First-principles data

cubic Sc4Ru3Al (space group Im-3m) | r²SCAN | modulus of rigidity: 61 GPa | modulus of elasticity in tension: 158 GPa
rhombohedral Li3SnSb3Te6Se (space group R3) | HSE06 | theoretical E_gap: 0.6 eV